{"compound": "monoclinic intermetallic TaNbAl6", "space_group": "C2/m", "system": "+2.4% uniaxial strain along [001], other dimensions held", "method": "r2SCAN", "mean density of states in a window of roughly ±0.4 eV centred on EF [states/eV per atom]": 0.147, "strain energy per atom [meV/atom]": 7.773, "axial stress under uniaxial loading (tensile positive) [GPa]": 6.506}